LDA gives wurtzite AlN with Mg on 8.33% of the cation sites and V on 4.17% of the cation sites (stress-free, one quasi-random Al42Mg4V2N48 cell) (remark: the same calculation in r2SCAN+rVV10 missed its lab check) an optical permittivity perpendicular to c of 4.84 and an optical permittivity along c of 5.12.
r2SCAN gives P6_3mc GaN ((0001) thin film under -3% biaxial strain) (remark: the same calculation in r2SCAN+rVV10 missed its lab check) an optical permittivity perpendicular to c of 5.16 and an optical permittivity along c of 5.58.
PBEsol gives Zn and Nb co-doped wurtzite GaN (33.3% and 16.7% of cation sites, respectively) (zero external stress, random alloy modelled by one Ga₂₄Zn₁₆Nb₈N₄₈ SQS) (remark: the same calculation in r2SCAN+rVV10 missed its lab check) an optical permittivity perpendicular to c of 7.40 and an optical permittivity along c of 7.87.
HSE06 gives wurtzite Ga₀.₇₅Sc₀.₂₅N containing 8.33 at.% aluminum relative to total cations (zero external stress, random alloy modelled by one Ga₃₂Sc₁₂Al₄N₄₈ SQS) (remark: the same calculation in r2SCAN+rVV10 missed its lab check) an optical permittivity perpendicular to c of 5.22 and an optical permittivity along c of 5.36.